Within r²SCAN, N_O-Sr_Hf in monoclinic HfO2 (minimum-energy configuration at every charge state) (remark: not checked against measurements) is found to have a relaxation volume for q = +3, EF at the VBM of 13.4 Å^3, a charge-state +3 relaxation volume, Fermi level pinned to the conduction band edge of 16.0 Å^3, a biaxial strain coefficient of the formation energy ((001) plane, tensile strain positive) in charge state +3, Fermi energy at the valence-band maximum of -245 meV/% and a first derivative of the defect formation energy with respect to tensile strain, [100] uniaxial stress, q = +3, Fermi level pinned at the top of the valence band of -38 meV/%.
As_Si-C_O in α-quartz SiO2 (minimum-energy configuration at every charge state) was studied in DD-r²SCAN (remark: not checked against measurements), where its defect relaxation volume for q = 0 equals 27.9 Å^3.
Within HSE, a Ru_Ga center in GaAs (gallium arsenide) (minimum-energy configuration at every charge state) is found to have a relaxation volume for q = +1, EF at the VBM of -3.2 Å^3, a charge-state +1 relaxation volume, Fermi level pinned to the conduction band edge of 15.6 Å^3, a biaxial strain coefficient of the formation energy ((001) plane, tensile strain positive) in charge state +1, Fermi energy at the valence-band maximum of 16 meV/% and a first derivative of the defect formation energy with respect to tensile strain, [110] uniaxial stress, q = +1, Fermi level pinned at the top of the valence band of 8 meV/%.
Sb_Ge-V_O in rutile GeO2 (minimum-energy configuration at every charge state) was studied in HSE (remark: the pair may not be bound; not checked against measurements), where its relaxation volume for q = +3, EF at the VBM equals 11.0 Å^3, its charge-state +3 relaxation volume, Fermi level pinned to the conduction band edge equals 36.4 Å^3, its biaxial strain coefficient of the formation energy ((001) plane, tensile strain positive) in charge state +3, Fermi energy at the valence-band maximum equals -166 meV/% and its first derivative of the defect formation energy with respect to tensile strain, [100] uniaxial stress, q = +3, Fermi level pinned at the top of the valence band equals -46 meV/%.
C_O-Sr_Hf in HfZrO4 (hafnium zirconium oxide) (Pc) (ordered alloy, lowest-energy configuration for each charge state) was studied in DD-r²SCAN (remark: not checked against measurements), where its defect relaxation volume for q = 0 equals 18.0 Å^3, its slope of the defect formation energy versus biaxial strain in the (001) plane (tensile positive) for charge state 0 equals -393 meV/% and its formation energy change per unit tensile strain under [100] uniaxial stress, defect charge 0 equals -30 meV/%.
La_Hf-Ti_Hf in HfSiO4 (I41/amd) (minimum-energy configuration at every charge state) was studied in r²SCAN (remark: not checked against measurements), where its relaxation volume for q = -1, EF at the VBM equals 12.1 Å^3, its charge-state -1 relaxation volume, Fermi level pinned to the conduction band edge equals 8.1 Å^3, its biaxial strain coefficient of the formation energy ((001) plane, tensile strain positive) in charge state -1, Fermi energy at the valence-band maximum equals -214 meV/%, its strain derivative of the defect formation energy for uniaxial stress along [100] (tensile strain positive), charge state -1, EF at the VBM, minimum over defect orientations equals -102 meV/% and its upper limit over orientations of the formation energy vs. tensile strain slope, uniaxial stress along [100], charge -1, Fermi energy at the valence band edge equals -101 meV/%.
Au_Si-Fe_i in Si (minimum-energy configuration at every charge state) was studied in DD-r²SCAN (remark: the spin is unsure), where its relaxation volume for q = +1, EF at the VBM equals 7.2 Å^3, its charge-state +1 relaxation volume, Fermi level pinned to the conduction band edge equals 4.4 Å^3, its minimum dE_f/dε over defect orientations for biaxial tensile strain in the (001) plane, q = +1, EF at the VBM equals -81 meV/%, its maximum dE_f/dε over defect orientations for biaxial tensile strain in the (001) plane, q = +1, EF at the VBM equals -6 meV/%, its strain derivative of the defect formation energy for uniaxial stress along [110] (tensile strain positive), charge state +1, EF at the VBM, minimum over defect orientations equals -74 meV/% and its upper limit over orientations of the formation energy vs. tensile strain slope, uniaxial stress along [110], charge +1, Fermi energy at the valence band edge equals 40 meV/%.
Within r²SCAN, V_Te-H_i in CdTe (cadmium telluride) (minimum-energy configuration at every charge state) (remark: not checked against measurements) is found to have a relaxation volume for q = -1, EF at the VBM of -42.2 Å^3, a charge-state -1 relaxation volume, Fermi level pinned to the conduction band edge of -54.9 Å^3, a minimum dE_f/dε over defect orientations for biaxial tensile strain in the (001) plane, q = -1, EF at the VBM of 26 meV/%, a maximum dE_f/dε over defect orientations for biaxial tensile strain in the (001) plane, q = -1, EF at the VBM of 156 meV/%, a strain derivative of the defect formation energy for uniaxial stress along [110] (tensile strain positive), charge state -1, EF at the VBM, minimum over defect orientations of 13 meV/% and an upper limit over orientations of the formation energy vs. tensile strain slope, uniaxial stress along [110], charge -1, Fermi energy at the valence band edge of 80 meV/%.
Within DD-r²SCAN, Be_Si-Cl_C in 4H-SiC (P63mc) (minimum-energy configuration at every charge state) (remark: not checked against measurements) is found to have a relaxation volume for q = -1, EF at the VBM of 9.4 Å^3, a charge-state -1 relaxation volume, Fermi level pinned to the conduction band edge of 8.9 Å^3, a biaxial strain coefficient of the formation energy ((001) plane, tensile strain positive) in charge state -1, Fermi energy at the valence-band maximum of -236 meV/%, a strain derivative of the defect formation energy for uniaxial stress along [100] (tensile strain positive), charge state -1, EF at the VBM, minimum over defect orientations of -113 meV/% and an upper limit over orientations of the formation energy vs. tensile strain slope, uniaxial stress along [100], charge -1, Fermi energy at the valence band edge of -64 meV/%.
Ar migration by the interstitial mechanism in Ti (P63/mmc) (at the highest saddle for diffusion in three dimensions, Ar next to 6 Ti, host Ti displaced off the lattice sites) was studied in r²SCAN (remark: rough, from a coarse k-mesh), where its Ω_rel equals 23.5 Å^3.
Al on Zn's site next to interstitial H in zinc-blende ZnS (F-43m) (in its lowest form at each charge) was studied in DD-r²SCAN (remark: the pair may not be bound; not checked against measurements), where its relaxation volume for q = +2, EF at the VBM equals 18.3 Å^3, its charge-state +2 relaxation volume, Fermi level pinned to the conduction band edge equals 38.1 Å^3, its minimum dE_f/dε over defect orientations for biaxial tensile strain in the (001) plane, q = +2, EF at the VBM equals -86 meV/%, its maximum dE_f/dε over defect orientations for biaxial tensile strain in the (001) plane, q = +2, EF at the VBM equals -67 meV/%, its strain derivative of the defect formation energy for uniaxial stress along [110] (tensile strain positive), charge state +2, EF at the VBM, minimum over defect orientations equals -59 meV/% and its upper limit over orientations of the formation energy vs. tensile strain slope, uniaxial stress along [110], charge +2, Fermi energy at the valence band edge equals -28 meV/%.
Within DD-r²SCAN, C_O-Sr_Zr in monoclinic ZrO2 (minimum-energy configuration at every charge state) (remark: not checked against measurements) is found to have a defect relaxation volume for q = 0 of 12.9 Å^3, a slope of the defect formation energy versus biaxial strain in the (001) plane (tensile positive) for charge state 0 of -133 meV/% and a formation energy change per unit tensile strain under [100] uniaxial stress, defect charge 0 of -59 meV/%.
Within DD-r²SCAN, C_O-Hf_Ga in β-Ga2O3 (minimum-energy configuration at every charge state) (remark: not checked against measurements) is found to have a relaxation volume for q = -1, EF at the VBM of 17.4 Å^3, a charge-state -1 relaxation volume, Fermi level pinned to the conduction band edge of 10.2 Å^3, a biaxial strain coefficient of the formation energy ((001) plane, tensile strain positive) in charge state -1, Fermi energy at the valence-band maximum of -326 meV/% and a first derivative of the defect formation energy with respect to tensile strain, [100] uniaxial stress, q = -1, Fermi level pinned at the top of the valence band of -82 meV/%.
Li_Ga-S_N in GaN (gallium nitride) (minimum-energy configuration at every charge state) was studied in DD-r²SCAN (remark: not checked against measurements), where its defect relaxation volume for q = 0 equals 11.8 Å^3, its slope of the defect formation energy versus biaxial strain in the (001) plane (tensile positive) for charge state 0 equals -269 meV/%, its minimum ∂E_form/∂ε over orientations, uniaxial tension along [100] with lateral relaxation, charge state 0 equals -102 meV/% and its strain derivative of the defect formation energy for uniaxial stress along [100] (tensile strain positive), charge state 0, maximum over defect orientations equals -85 meV/%.
A Be_Ta center in rocksalt TaC (Fm-3m) was studied in GGA-PBEsol (remark: not checked against measurements), where its Ω_rel equals -3.1 Å^3, its rate of change of formation energy with (001) in-plane biaxial tensile strain equals 111 meV/% and its slope of defect formation energy vs. axial tensile strain, uniaxial stress in the [100] direction equals 48 meV/%.
An In_P center in InP (indium phosphide) (minimum-energy configuration at every charge state) was studied in HSE (remark: the spin is unsure), where its defect relaxation volume for q = 0 equals 19.3 Å^3, its minimum dE_f/dε over defect orientations for biaxial tensile strain in the (001) plane, charge state 0 equals -102 meV/%, its biaxial strain coefficient of the defect formation energy ((001) plane, tensile positive), highest value over all orientations, charge state 0 equals -65 meV/%, its minimum ∂E_form/∂ε over orientations, uniaxial tension along [110] with lateral relaxation, charge state 0 equals -79 meV/% and its strain derivative of the defect formation energy for uniaxial stress along [110] (tensile strain positive), charge state 0, maximum over defect orientations equals -21 meV/%.
Within HSE, Mo on C's site in C (Fd-3m) (in its lowest form at each charge) is found to have a relaxation volume for q = +1, EF at the VBM of 13.9 Å^3, a charge-state +1 relaxation volume, Fermi level pinned to the conduction band edge of 14.8 Å^3, a minimum dE_f/dε over defect orientations for biaxial tensile strain in the (001) plane, q = +1, EF at the VBM of -777 meV/%, a maximum dE_f/dε over defect orientations for biaxial tensile strain in the (001) plane, q = +1, EF at the VBM of -600 meV/%, a strain derivative of the defect formation energy for uniaxial stress along [110] (tensile strain positive), charge state +1, EF at the VBM, minimum over defect orientations of -385 meV/% and an upper limit over orientations of the formation energy vs. tensile strain slope, uniaxial stress along [110], charge +1, Fermi energy at the valence band edge of -297 meV/%.
Sc on Sn's site in rutile SnO2 (P42/mnm) (in its lowest form at each charge) was studied in DD-r²SCAN (remark: not checked against measurements), where its defect relaxation volume for q = 0 equals 3.4 Å^3.
Within HSE, C_O-Ge_Al in alpha-Al2O3 (minimum-energy configuration at every charge state) (remark: not checked against measurements) is found to have a defect relaxation volume for q = 0 of 6.9 Å^3.
Within r²SCAN, Sn on Ge's site next to a vacancy of Ge in diamond-cubic Ge (Fd-3m) (in its lowest form at each charge) is found to have a relaxation volume for q = -1, EF at the VBM of -15.0 Å^3, a charge-state -1 relaxation volume, Fermi level pinned to the conduction band edge of -22.5 Å^3, a minimum dE_f/dε over defect orientations for biaxial tensile strain in the (001) plane, q = -1, EF at the VBM of 77 meV/%, a maximum dE_f/dε over defect orientations for biaxial tensile strain in the (001) plane, q = -1, EF at the VBM of 109 meV/%, a strain derivative of the defect formation energy for uniaxial stress along [110] (tensile strain positive), charge state -1, EF at the VBM, minimum over defect orientations of -34 meV/% and an upper limit over orientations of the formation energy vs. tensile strain slope, uniaxial stress along [110], charge -1, Fermi energy at the valence band edge of 109 meV/%.
Within DD-r²SCAN, Zn on In's site next to Zn on In's site in bixbyite In2O3 (Ia-3) (in its lowest form at each charge) (remark: the pair may not be bound; not checked against measurements) is found to have a relaxation volume for q = -2, EF at the VBM of -5.4 Å^3, a charge-state -2 relaxation volume, Fermi level pinned to the conduction band edge of -16.8 Å^3, a minimum dE_f/dε over defect orientations for biaxial tensile strain in the (001) plane, q = -2, EF at the VBM of 59 meV/%, a maximum dE_f/dε over defect orientations for biaxial tensile strain in the (001) plane, q = -2, EF at the VBM of 66 meV/%, a strain derivative of the defect formation energy for uniaxial stress along [110] (tensile strain positive), charge state -2, EF at the VBM, minimum over defect orientations of 11 meV/% and an upper limit over orientations of the formation energy vs. tensile strain slope, uniaxial stress along [110], charge -2, Fermi energy at the valence band edge of 30 meV/%.
As_B-C_As in cubic BAs (minimum-energy configuration at every charge state) was studied in r²SCAN (remark: not checked against measurements), where its relaxation volume for q = -1, EF at the VBM equals 1.2 Å^3, its charge-state -1 relaxation volume, Fermi level pinned to the conduction band edge equals 2.4 Å^3, its biaxial strain coefficient of the formation energy ((001) plane, tensile strain positive) in charge state -1, Fermi energy at the valence-band maximum equals -17 meV/%, its strain derivative of the defect formation energy for uniaxial stress along [110] (tensile strain positive), charge state -1, EF at the VBM, minimum over defect orientations equals -64 meV/% and its upper limit over orientations of the formation energy vs. tensile strain slope, uniaxial stress along [110], charge -1, Fermi energy at the valence band edge equals 48 meV/%.
La on Zr's site next to P on Si's site in ZrSiO4 (I41/amd) (in its lowest form at each charge) was studied in r²SCAN (remark: not checked against measurements), where its relaxation volume for q = -2, EF at the VBM equals 22.8 Å^3, its charge-state -2 relaxation volume, Fermi level pinned to the conduction band edge equals 14.0 Å^3, its biaxial strain coefficient of the formation energy ((001) plane, tensile strain positive) in charge state -2, Fermi energy at the valence-band maximum equals -327 meV/%, its strain derivative of the defect formation energy for uniaxial stress along [100] (tensile strain positive), charge state -2, EF at the VBM, minimum over defect orientations equals -156 meV/% and its upper limit over orientations of the formation energy vs. tensile strain slope, uniaxial stress along [100], charge -2, Fermi energy at the valence band edge equals -156 meV/%.
Within r²SCAN, Ag_Ta-V_Ta in α-Ta (in the energetically most favorable arrangement on its migration route) (remark: the same calculation in PBEsol missed its lab check) is found to have an Ω_rel of -9.3 Å^3.
Within r²SCAN, a Pd_i center in CuAu-I ordered InGaAs2 (P-4m2) (chemically ordered alloy, most stable configuration on the diffusion path) (remark: a rival form or path lies close; not checked against measurements) is found to have a defect relaxation volume for q = 0 of 8.0 Å^3.
Migration of the F interstitial in W2C (tungsten carbide) (P-31m) (F surrounded by 4 W and 3 C at the rate-determining saddle point for three-dimensional diffusion) was studied in r²SCAN (remark: rough, from a coarse k-mesh), where its Ω_rel equals 12.1 Å^3.
An As_i center in GaP (gallium phosphide) (in the energetically most favorable arrangement on its migration route) was studied in r²SCAN (remark: a rival form or path lies close; not checked against measurements), where its relaxation volume for q = +1, EF at the VBM equals 28.4 Å^3 and its charge-state +1 relaxation volume, Fermi level pinned to the conduction band edge equals 25.4 Å^3.
Within r²SCAN, interstitial B in NbC (Fm-3m) (most stable site, B next to 3 C and 1 Nb) (remark: rough, from a coarse k-mesh) is found to have an Ω_rel of 7.9 Å^3.